Computed values

Q: What does optB88-vdW//rev-vdW-DF2 give for the *Si(CH$_{3}$)$_{3}$(OC(CH$_{3}$)(CHC(CH$_{3}$)(O))) → *acac + *Si(CH$_{3}$)$_{3}$ step on cobalt (0001) (acac: acetylacetonate) (remark: not checked against measurements)?
A: The reaction energy (each species adsorbed separately) is 0.18 eV.

Task: estimate the optB88-vdW//rev-vdW-DF2 result for Al(acac)Cl adsorbed on Al/Cu-terminated θ-CuAl2(101) (acac: acetylacetonate) (remark: the same calculation in rev-vdW-DF2 missed its lab check).
Answer: formation energy (against Al(s), CH4(g), H2O(g), HCl(g) and H2(g)) 0.60 eV